| Crystal | Space group | System | lab value | Theory | Remark | Result |
|---|---|---|---|---|---|---|
| Sr<sub>2</sub>Pt<sub>2</sub>Cd | Immm | (100) surface, 9.1 Å film | - | PBEsol | - | surface energy 0.85 J/m2 |
| cubic KSF | Fm-3m | substitutional Cs impurity at the K site, 1 in 8 | - | MACE-MPA-0 (machine-learned potential) | - | substitution energy 0.12 eV |
| lonsdaleite (C) | P63/mmc | (0001) surface, 10.4 Å film, hydrogen-capped | C (diamond, Fd-3m): band gap 5.47 eV (undoped) | HSE06@PBE | - | calculated band gap 3.10 eV |
| YInN<sub>2</sub> | I4<sub>1</sub>/amd | (001) surface, 7.0 Å film | - | WC | doubtful: it includes the strain energy of another functional's geometry | surface energy 1.15 J/m2 |
| rutile vanadium(IV) oxide | - | (100) surface, 11.4 Å film | VO2 (P21/c): work function 4.81 eV | r²SCAN | doubtful | work function 5.87 eV |
| beta-tin Si | I41/amd | (001) surface, 12.4 Å film | - | r²SCAN | doubtful | density of states within about 0.2 eV of the Fermi level 0.390 states/eV per atom |
| Ga<sub>5</sub>AlP<sub>6</sub> | Pm | - | - | PBE+D2 | doubtful: it includes the strain energy of another functional's geometry | formation energy -0.46 eV/atom |
| Sn<sub>2</sub>GeSi<sub>5</sub> | Pm | neutral Cu interstitial defect, 32-atom cell, from the pure elements | - | r²SCAN | doubtful: it includes the strain energy of another functional's geometry | formation energy 1.52 eV |
| BaMnGe | P4/nmm | (100) surface, 3.9 Å film | - | SevenNet-l3i5 (machine-learned potential) | - | surface energy 0.59 J/m2 |
| CuPt-ordered GaAlAs<sub>2</sub> | - | (11-20) surface, 6.0 Å film | - | PBEsol | - | electron affinity 5.01 eV |
| elemental potassium | - | slab model of the (001) surface, about 8 Å thick | - | rSCAN | - | density of states within about 0.2 eV of the Fermi level 0.888 states/eV per atom |
| germanium | P4<sub>3</sub>2<sub>1</sub>2 | (001) surface, 7.1 Å film, hydrogen-capped | - | HSE06@PBE | - | ionization energy 5.51 eV |
| HgSiN<sub>2</sub> | P3m1 | (11-20) surface, 9.4 Å film | - | LDA | doubtful: it includes the strain energy of another functional's geometry | surface energy -0.29 J/m2 |
| BiSbSe<sub>3</sub> | Pnma | (100) surface, 17.4 Å film | - | r²SCAN | - | calculated band gap 1.18 eV |
| γ-molybdenum monocarbide | - | (11-20) surface, 8.7 Å film | - | WC | doubtful: it includes the strain energy of another functional's geometry | surface energy 3.73 J/m2 |
| cerussite (PbCO3) | Pnma | (001) surface, 17.1 Å film | - | HSE06@PBE | - | electron affinity 2.31 eV |